Simulation summary

third stable intermediate on the H$_3$PO$_4$-assisted aqueous hydrolysis pathway for Si-N bond breaking in Si(OH)$_3$-NHSi(NH$_2$)$_3$ as a cluster model of silicon nitride, 3 further explicit waters, etchant at 1 mol/L, associative path; at this point: adduct | B3LYP-D4/C-PCM | interatomic distance r(Si-N) for the bond to the departing group: 2.066 Å
a rearranged form of amorphous SiO2 with OH, after adsorbing 4.1 HF per nm², 1.45 nm² cell | r2SCAN+rVV10 (remark: a rebuilt layer, which a real surface needn't reach; one patch of a glass that a learned potential made) | number of cleaved back bonds in the supercell: 6
MgO [Fm-3m], Re on Mg's site, net spin 3 μB at charge +2 and 2 μB at charge +1 | HISS (remark: this method missed its lab check) | (1+/2+) defect level above the top of the valence band: 4.21 eV | (1+/2+) defect level below the bottom of the conduction band: 3.60 eV
zinc oxide (ZnO), Ag on the Zn site neighboring Li on the Zn site, charge -1, spin 1/2, about Cs symmetry, nucleus: Li with 4 O at 1.92 to 2.09 Å, part of the defect, 2.87 Å from the atom with the most spin | r2SCAN on HSE06 geometries | ⁷Li Fermi contact coupling A$_{iso}$: -1.21 MHz | axial component b of the ⁷Li hyperfine tensor (A∥ = A$_{iso}$ + 2b): 0.93 MHz | nuclear quadrupole coupling constant of lithium-7: -0.10 MHz | net spin within the atom's Voronoi cell: 0.002 electrons
monoclinic Ga$_2$O$_3$, Os on the Ga site, on the Ga site with 6 O neighbours at a mean 2.00 Å, net spin 3 μB at charge +2 and 2 μB at charge +1 | HISS (remark: such values missed their lab check) | E$_{em}$^vert (e⁻ capture, initial q = +2): 2.09 eV | vertical photoionization energy for electron emission from charge state +1: 4.00 eV
amorphous gallium-zinc oxide (5:1 Ga:Zn), nearest metal to an H on metal at an O vacancy holding one H (charge -1; with two electrons trapped on metals) | HSE06 ΔSCF on r2SCAN geometries (remark: not checked against measurements; a learned potential made the glass; without the cell's charged background, about 0.2 eV higher per unit of positive charge) | average Zn 2p binding energy shift for 4 sites occupied by Zn, with respect to the Zn average in the defect-free film: 0.08 eV | Zn 2p XPS binding-energy shift from the element's average in the defect-free film (lowest of 4 sites occupied by Zn): -0.22 eV | maximum ΔE$_B$(Zn 2p) over 4 Zn-occupied sites, referenced to the mean for Zn in the defect-free film: 0.18 eV
β-Si3N4(0001) with 6.0 NH2 and 6.0 NH per nm², reaction N-H* + N-Sn(NMe2)3* → (N)2Sn(NMe2)2* + HNMe2 (later ligand exchange; following N-H* + Sn(NMe2)4 → N-Sn(NMe2)3* + HNMe2; the grafted Sn is bonded to one NH of the surface), 1.50 nm² cell | transition-state theory on r2SCAN+rVV10 (remark: this method missed its lab check on barriers; may be largely strain) | log_10 of the elementary rate constant k in s⁻¹ for passage over the barrier at T = 100 °C: -1.6 | log_10 of the elementary rate constant k in s⁻¹ for passage over the barrier at T = 200 °C: 1.3 | log_10 of the elementary rate constant k in s⁻¹ for passage over the barrier at T = 300 °C: 3.3 | log_10 of the elementary rate constant k in s⁻¹ for passage over the barrier at T = 400 °C: 4.7
otherwise clean (11$\bar{2}$0)-oriented InN surface, reaction H2(g) + Cl* → H* + HCl(g) (exchange with a surface group; the molecule's H atom bonds to the surface group's Cl atom, and the rest of the molecule stays on the surface) at a surface In atom, a neighbouring N bears H, 1.40 nm² cell | r2SCAN+rVV10 (remark: the saddle covers only part of the step) | transition-state interatomic distance of the H–Cl bond made in the reaction: 2.84 Å | d(H–H) at the TS (bond cleaved): 0.75 Å | TS bond length of the In–Cl bond that is cleaved: 3.31 Å | ν$_i$(TS), lower bound: 77 cm⁻¹
wet-etch step in which the Ge-O bond of the SiGe oxide model Ge(OH)$_3$-OSiH$_3$ is acid-hydrolyzed with aqueous H$_3$O⁺, 1 further explicit water, etchant at 1 mol/L, associative path | r2SCAN-D4/SMD//B3LYP-D4 (remark: this method missed its lab check; with so few waters the barrier may be far off) | maximum Gibbs energy rise from the reactants or any minimum to a later transition state at 25 °C: 57.6 kJ/mol | base-10 logarithm of the per-bond Eyring rate in s⁻¹ at 25 °C and an etchant concentration of 1 mol L⁻¹: 2.7
gallium antimonide (GaSb) [F$\bar{4}$3m], under a constant hydrostatic pressure of 4 GPa, in shear on (111) along [11-2], other stresses relaxed, stress and strain counted from the hydrostatic state | r2SCAN | frequency of the softest non-translational phonon mode in a small supercell under 21% shear strain (negative values denote imaginary modes): 1.33 THz
the aqueous cleavage of the Si-C bond of Si(OH)3-CF3 (a cluster model of a low-k film, as made or after a plasma) by OH⁻, 3 further explicit waters, etchant at 1 mol/L, associative path | r2SCAN-D4/SMD//B3LYP-D4 (remark: this method missed its lab check) | G$_{rel}$ of the reactant complex (RC) at 25 °C, with the infinitely separated reactants set to zero: -38.4 kJ/mol | Gibbs free energy of the first transition state (Si-O bond formation and H transfer) relative to the separated reactants at 25 °C: 9.5 kJ/mol | free energy ΔG of the reaction intermediate referenced to infinitely separated reactants (adduct, 25 °C): -36.8 kJ/mol | Gibbs free energy change ΔG on going from the separated reactants to the second TS (Si–C scission and hydrogen transfer) at 25 °C: 7.0 kJ/mol | ΔG(separated reactants → product complex) at 25 °C: -129.3 kJ/mol
amorphous InGaZnO_x (In/Ga/Zn molar ratio 3/1/1), O atom (bonded to 2 In and 1 Zn; 2.79 Å from the defect) at an O vacancy holding one H (charge -1; as H on metal; the missing O was bonded to 3 In and 1 Ga; nearest metals Ga at 1.6 Å, In at 1.8 Å, In at 2.3 Å, In at 2.7 Å and In at 3.4 Å) | r2SCAN (remark: such values missed their lab check; a learned potential made the glass; metals trap two of the electrons, and in HSE06 such forms are almost never as stable as charge +1) | NQCC C_Q for ¹⁷O: 5.72 MHz | asymmetry η$_Q$ of the quadrupole coupling tensor: 0.23
amorphous InGaZnO_x (In/Ga/Zn molar ratio 5/1/3), O atom (bonded to 2 In and 1 Zn at 1.84 to 2.12 Å), defect-free, quenched sample 6 | r2SCAN (remark: such values missed their lab check; a learned potential made the glass) | NQCC C_Q for ¹⁷O: 5.06 MHz | asymmetry η$_Q$ of the quadrupole coupling tensor: 0.32
Co(iPr-dad)2 adsorbed on Co/Si-terminated CoSi(100) precovered with 1.9 N(CH3)2 per nm², 1.56 nm² cell, iPr-dad: 1,4-diisopropyl-1,4-diazabutadiene | optB88-vdW//rev-vdW-DF2 (remark: the same calculation in rev-vdW-DF2 missed its lab check on clean surfaces) | energy of adsorption (negative = exothermic): -1.59 eV | change in E$_{ads}$ with respect to the pristine surface (positive = less strongly bound): 0.70 eV
anatase O$_2$Ti [I4$_1$/amd], N on the O site neighboring Y on the Ti site, in its lowest form at each charge | r2SCAN (remark: the pair may not be bound; its two charges lie on unlike sites or axes; not checked against measurements) | (2−/1+) defect level above the top of the valence band: 1.64 eV | pressure coefficient of the energy separation from the VBM up to the (+1/-2) level: -7 meV/GPa | pressure derivative of the (+1/-2) level depth below the conduction-band minimum: 3 meV/GPa
the gas-phase ligand exchange Mo(CH3)2F4 + Al(CH3)3 → Mo(CH3)3F3 + Al(CH3)2F | ωB97X-D3(BJ) | 298 K reaction entropy at 1 bar: 2.7 J/(mol K) | ΔZPE of reaction: 5.7 kJ/mol
cobalt silicide (CoSi$_2$) [Fm$\bar{3}$m], cleavage fracture on a (111) plane decorated with In_Si substitutional defects, fluorite-type structure, 2.05 In per nm² or 1 per 4 primitive cells of the plane, neutral cell, cut between atomic planes 1.53 Å apart, with Si outermost on both sides | PBEsol on rescaled r2SCAN geometries (remark: not checked against measurements) | relaxed ΔW$_{sep}$ per In atom (bulk-to-surface E$_{seg}$, negative if embrittling): -1.56 eV | relative change in relaxed work of separation with respect to the pure crystal: -14.9 % | relaxed work of separation W$_{sep}$ (both surfaces combined): 2.91 J m-2
added carbon atom in amorphous WN, in one cell, at the most stable site, with nearby atoms W 2.04, W 2.11, W 2.17, W 2.23, W 2.25, W 2.31 Å away, without zero-point energy | RPBE on rescaled r2SCAN geometries (remark: not checked against measurements; a cell of the glass isn't fully settled; a most stable site has a host atom moved to another place, and a lower one may have been missed; a learned potential made the glass) | E$_s$ at the most stable site per atom (diamond reference): -0.13 eV
tantalum boride (TaB$_2$) [P6/mmm], Be on the Ta site | optB86b-vdW on r2SCAN geometries (remark: not checked against measurements) | solution energy of Be relative to bulk Be and bulk Ta: 1.85 eV
bare Mo(110), one impact of a neutral 25 eV Ne atom, incident along the normal, aimed at a point 0.1 Å from the highest Mo atom, on a line that passes 0.10 Å from Mo at the top and 1.47 Å from Mo 2.1 Å below the top, slab at 0 K, depths below the host's highest atom, negative above it | r2SCAN molecular dynamics (remark: one trajectory, not a mean) | shortest projectile–atom distance in the 28.7 fs snapshot: 2.55 Å | shortest projectile–atom distance in the 34.7 fs snapshot: 3.47 Å | shortest projectile–atom distance in the 40.8 fs snapshot: 4.13 Å
bare Ag(111) surface, N atom (in H3N2; bonded to H and N, and to 2 Ag of the surface) of the adsorbed product of the step N2H4 → NHNH2* + H* (N2H4 dissociates at a bond to H), coverage 0.87 per nm² | RPBE ΔSCF on r2SCAN+rVV10 geometries (remark: not checked against measurements; the product may have lower forms) | N 1s CLS (reference: N bonded to 2 H and N in N$_2$H$_4$ gas, adsorbate-free surface WF added): -3.71 eV
amorphous Nb2O5, reaction Nb-O + HBr → Nb-Br + H-O of one molecule with one Nb-O bond, at one 1.94 Å bond picked as typical, with the attacked Nb bonded to 7 O, and the leaving O to 2 Nb at an angle of 166° to the bond, with the molecule beside it, before it reacts | r2SCAN+rVV10 (remark: a learned potential made the glass) | Bader effective charge of the Nb being attacked: 2.80 e | net Bader charge on the departing O: -1.09 e | partial charge (Bader) on the molecule's Br: -0.11 e | Bader effective charge of the H atom that undergoes transfer: 0.23 e
Ge(001) with an overlayer of HfO$_2$, Ge atom (bonded to 1 P at 2.40 Å and 3 Ge at 2.44 to 2.47 Å; bonded to the added P; 1.9 Å into the Ge from the interface) at a Ge dangling bond (backed by two Ge and one O) with P in place of the Ge (charge 0; 0.3 Å into the Ge from the interface) in a stack | PBEsol ΔSCF on HSE06 geometries (remark: atoms' shifts narrowly missed their lab check; one small model of the interface; includes a wider rearrangement of the stack) | Ge 2p BE shift vs. the same atom without the defect: 0.04 eV | Ge 2p binding-energy shift excluding final-state screening, vs. the same atom with no defect: 0.02 eV | contribution of final-state screening to the germanium 2p XPS shift compared with the same atom without the defect: 0.02 eV
oxygen vacancy near the Al$_2$SiO$_5$/GaN(0001) interface, 2.4 Å into the amorphous Al2SiO5 from interface 1, the Ga face, (0001), of GaN against Al2SiO5, total charge 0, reaction: Si-Si + H2 → Si-H + H-Si | r2SCAN + transition-state theory with a kT/h prefactor (remark: one path at one site in one model; the reactants have a lower arrangement; not checked against measurements) | base-10 logarithm of the zero-point-corrected forward rate in s⁻¹ at 125 °C: 8.1 | base-10 logarithm of the zero-point-corrected forward rate in s⁻¹ at 400 °C: 10.3
product complex of the gas-phase abstraction Ni(tmeda)Cl2 + O → Ni(CH3N(CH3)CH2CHN(CH3)CH3)Cl2 + OH, triplet; tmeda: tetramethylethylenediamine | PBE0-D3(BJ)//ωB97X-D3(BJ) (remark: not checked against measurements) | enthalpy at 298 K with respect to the infinitely separated reactants: -282.2 kJ/mol
ordered Hf$_{0.5}$Zr$_{0.5}$O$_2$ [P2$_1$], Cd on the Zr site, an ordered alloy | r2SCAN (remark: this charge state isn't settled) | Bader charge of the Cd atom in charge state +1: 1.40 e
amorphous La2Hf2O7, reaction La-O + NH3 → La-NH2 + H-O of one molecule with one La-O bond, at one 2.57 Å bond picked as typical, with the attacked La bonded to 6 O, and the leaving O to 4 La at angles of 97°, 98° and 146° to the bond, in the product | r2SCAN+rVV10 (remark: a learned potential made the glass; other bonds change too; the attacked bond doesn't fully break) | distance between the attacked La and the leaving O: 2.87 Å | distance between the attacked La and the N of the molecule: 2.50 Å | d(N_molecule–H_transferred): 3.69 Å | leaving O–transferred H separation: 1.01 Å
one N atom on free-standing monolayer h-BN with a 21.8° tilt grain boundary of pentagons and heptagons containing B–B bonds, the relaxed defect's two sides differ, and one is called the upper, at the transition state for passing through | HSE06-D3(BJ) on r2SCAN+rVV10 geometries (remark: bonds of the sheet break open; the gap may be that of the cell's other boundary; changing places with one of the sheet's atoms may be far easier) | computed Γ-point band gap (96-atom sheet supercell): 2.68 eV
amorphous indium-gallium oxide (2:1 In:Ga), O atom (bonded to 4 In at 2.08 to 2.37 Å), defect-free, quenched sample 4 | HSE06 on r2SCAN geometries (remark: such values missed their lab check; a learned potential made the glass) | NQCC C_Q for ¹⁷O: 2.30 MHz
(01$\bar{1}$2) facet of InF$_3$, ligand transfer F* + AlCl2(CH3) → Cl* + AlFCl(CH3), which hands Cl to a top In atom (originally bonded to 6 F), 1.17 nm² cell | RPBE//r2SCAN+rVV10 (remark: r2SCAN+rVV10 missed its lab check on barriers; no saddle was found; the barrier from the intact adsorbed state is unknown; the path is probably at a poor site) | overall activation barrier including product desorption (maximum energy increase from any state to a subsequent one): 0.25 eV
wurtzite GaN [P63mc], B on Ga's site next to Sc on Ga's site, charge +1, Cs symmetry, local vibrational mode: the 3rd highest of 8, mostly of atoms other than the defect's B | HSE06 at r2SCAN's lattice | harmonic vibrational frequency: 842 cm⁻¹
amorphous InGaZnO_x (In/Ga/Zn molar ratio 5/1/6), O atom (bonded to 1 In, 1 Ga and 1 Zn; 1.81 Å from the defect) at interstitial H (charge -1; as a hydroxyl; nearest metals Zn at 2.6 Å, In at 2.7 Å, Ga at 2.8 Å, Zn at 2.8 Å and In at 2.8 Å) | HSE06 on r2SCAN geometries (remark: such values missed their lab check; a learned potential made the glass; it may ionize in a larger cell; metals trap two of the electrons, and in HSE06 such forms are almost never as stable as charge +1) | NQCC C_Q for ¹⁷O: 3.98 MHz